Computed values

We ran PBEsol + defect scattering theory on a Cl-on-Al substitution in orthorhombic Cu3Al in Pmmn (a < b setting) (remark: not checked against measurements) and found that its direction-averaged residual resistivity per atomic percent in the dilute limit is 14.0 μΩ cm per at.%.

When a substitutional I impurity in cubic W in Im-3m is calculated with RPBE + defect scattering theory (remark: spin-orbit coupling would change it), the residual resistivity per atomic percent in the dilute limit is 8.82 μΩ cm per at.%.